Simulation summary

GAM run on Ga4Se3S in Pmc21, neutral Ga vacancy (site 2 of 4), 32-atom cell (remark: doubtful: the moment doesn't fit the electron count, so bands are partly filled on this k-mesh) finished: net spin moment of the cell = 0.630 μB, largest spin moment on one atom = 0.136 μB
r2SCAN+D3(BJ) run on HgNO3I in Pnma, neutral Cu interstitial (Cu_i), calculated in a cell of 48 atoms finished: net spin moment of the cell = 1 μB, largest spin moment on one atom = 0.180 μB
rMS-RPBEl run on lithium niobate-type magnesium titanate, Sr dopant on a Ti site (SrTi), substituted fraction x = 1/8 finished: net spin moment of the cell = 1.999 μB, largest spin moment on one atom = 0.486 μB
SCAN run on 2H-tungsten disulfide in P6_3/mmc, Ru dopant on a W site (RuW), substituted fraction x = 1/8 (remark: doubtful: the moment doesn't fit the electron count, so bands are partly filled on this k-mesh) finished: net spin moment of the cell = 1.253 μB, largest spin moment on one atom = 0.487 μB
rev-vdW-DF2 run on hexagonal zinc metatitanate, Ga dopant on a Zn site (GaZn), substituted fraction x = 1/8 finished: net spin moment of the cell = 0.998 μB, largest spin moment on one atom = 0.126 μB
PBEsol run on Ga4In3P4As3 in R3m, neutral vacant Ga site (VGa) (next to 4 As), calculated in a cell of 42 atoms (remark: doubtful: the moment doesn't fit the electron count, so bands are partly filled on this k-mesh) finished: net spin moment of the cell = 0.555 μB, largest spin moment on one atom = 0.046 μB
rVV10 run on VMn2Se3 in Pm, Fe substituting for Mn (8-fold site), 1 in 8 (remark: doubtful: the moment doesn't fit the electron count, so bands are partly filled on this k-mesh) finished: net spin moment of the cell = 0.628 μB, largest spin moment on one atom = 3.201 μB
LDA run on Zr3Lu4O12 in P-1, neutral Zr-on-Lu antisite (ZrLu) (site 1 of 2), calculated in a cell of 38 atoms finished: net spin moment of the cell = 0.996 μB, largest spin moment on one atom = 0.307 μB
PBEsol run on ordered SnS1.5Se0.25Te0.25 in Cm, In dopant on a Sn site (InSn) (next to 5 S and 1 Te), substituted fraction x = 1/8 (remark: doubtful: the moment doesn't fit the electron count, so bands are partly filled on this k-mesh) finished: net spin moment of the cell = 0.800 μB, largest spin moment on one atom = 0.296 μB
TASK run on Tl2MnSiSe4 in I-42m, neutral Tl-on-Si antisite, 32-atom cell (remark: not the ground state) finished: net spin moment of the cell = 19 μB, largest spin moment on one atom = 4.464 μB
PBEsol run on TiGaF5 in C2/c, neutral Ga vacancy, 28-atom cell finished: net spin moment of the cell = 1 μB, largest spin moment on one atom = 0.214 μB
r2SCAN+D3(BJ)-ATM run on scandium oxyiodide, F dopant on an O site (FO) (site 2 of 2) in a sheet, substituted fraction x = 1/8 (remark: doubtful: the moment doesn't fit the electron count, so bands are partly filled on this k-mesh) finished: net spin moment of the cell = 0.778 μB, largest spin moment on one atom = 0.139 μB
PBEsol+SOC run on ordered Mg0.25Zn0.75O in Cmcm, neutral vacant Zn site (VZn) (site 1 of 2), calculated in a cell of 32 atoms finished: net spin moment of the cell = 1.986 μB, largest spin moment on one atom = 0.266 μB, largest orbital moment on one atom, in size = 0.007 μB
PBEsol run on tetragonal tungsten trioxide in P4/nmm, Er dopant on a W site (ErW), with 12.5% erbium finished: net spin moment of the cell = 5.999 μB, largest spin moment on one atom = 3.115 μB
r²SCAN run on ordered W0.25Mo0.75 in Fm-3m, Mn dopant on a Mo site (MnMo) (next to 8 Mo), substituted fraction x = 1/24 (remark: doubtful: the moment doesn't fit the electron count, so bands are partly filled on this k-mesh) finished: net spin moment of the cell = 3.222 μB, largest spin moment on one atom = 3.530 μB
r2SCAN+rVV10 run on chalcopyrite CdGeP2 in I-42d, Ti substituting for Cd, 1 in 8 finished: net spin moment of the cell = 2 μB, largest spin moment on one atom = 1.239 μB
r²SCAN run on Te2SeO7, Bi substituting for Te in a sheet, 1 in 8 finished: net spin moment of the cell = 1 μB, largest spin moment on one atom = 0.156 μB
r2SCAN-L run on Ca2VO3 in Immm, neutral V-on-Ca antisite, 36-atom cell finished: net spin moment of the cell = 3 μB, largest spin moment on one atom = 2.518 μB
r²SCAN run on Sr2H2BrI in P4mm, Se substituting for I, 1 in 8 finished: net spin moment of the cell = 1 μB, largest spin moment on one atom = 0.634 μB
HSE06 run on wurtzite magnesium telluride, Si dopant on a Te site (SiTe), substituted fraction x = 1/18 finished: net spin moment of the cell = 2 μB, largest spin moment on one atom = 0.775 μB
PBEsol run on K3TeH in Pm-3m, neutral K vacancy, 40-atom cell (remark: doubtful) finished: net spin moment of the cell = 0.057 μB, largest spin moment on one atom = 0.007 μB
BEEF-vdW run on AgBC4N4 in P-43m, Ca substituting for Ag, 1 in 4 finished: net spin moment of the cell = 0.997 μB, largest spin moment on one atom = 0.088 μB
r2SCAN+rVV10 run on CuMn2Ge in P4/mmm, neutral vacant Ge site (VGe), calculated in a cell of 32 atoms (remark: doubtful) finished: net spin moment of the cell = 53.71 μB
TASK run on hexagonal gallium telluride in P6_3/mmc, Co dopant on a Ga site (CoGa), substituted fraction x = 1/16 finished: net spin moment of the cell = 2.027 μB, largest spin moment on one atom = 2.087 μB
PBEsol run on TaVO4 in C2/m, neutral vacant Ta site (Va_Ta), calculated in a cell of 36 atoms (remark: doubtful: it relaxed to a cell whose proportions differ from the given one's by over 8%) finished: net spin moment of the cell = 7 μB, largest spin moment on one atom = 1.259 μB
SCAN+rVV10 run on Mg3IrO6 in R-3, Pt substituting for Ir (site 2 of 2), 1 in 4 (remark: not the ground state) finished: net spin moment of the cell = 5 μB, largest spin moment on one atom = 1.538 μB
r²SCAN run on LaCoN3 in C2/m, Fe substituting for Co, 12.5% Fe (remark: doubtful) finished: net spin moment of the cell = 1 μB, largest spin moment on one atom = 1.654 μB
rVV10 run on Ta3TeI7 in P63mc, Se substituting for I (site 2 of 3), 1 in 28 finished: net spin moment of the cell = 1 μB, largest spin moment on one atom = 0.223 μB
r2SCAN+D3(BJ)-ATM run on Ca2RuAgO6 in R3, K substituting for Ca (site 1 of 2), 1 in 14 finished: net spin moment of the cell = 6 μB, largest spin moment on one atom = 1.262 μB
LMBJ run on Al2O3 in Pbcn, Zr substituting for Al, 1 in 16 finished: net spin moment of the cell = 1 μB, largest spin moment on one atom = 0.768 μB
r2SCAN+D4 run on AgRbCsSb in P2_1/m, neutral vacant Sb site (VSb), calculated in a cell of 32 atoms (remark: doubtful: the moment doesn't fit the electron count, so bands are partly filled on this k-mesh) finished: net spin moment of the cell = 0.750 μB, largest spin moment on one atom = 0.043 μB
r2SCAN+D3(BJ)-ATM run on YScN2 in C2, neutral Sc vacancy (site 3 of 3), 36-atom cell (remark: doubtful: the moment doesn't fit the electron count, so bands are partly filled on this k-mesh) finished: net spin moment of the cell = 1.889 μB, largest spin moment on one atom = 0.354 μB